DFT-HSE06 gives F3 Nb1 O2 Rb2 (space group Pnma, #62) a theoretical band gap of 4.70 eV. DFT-HSE06 predicts that Al1 K1 S2 (space group C2/c, #15) has a theoretical band gap of 4.59 eV.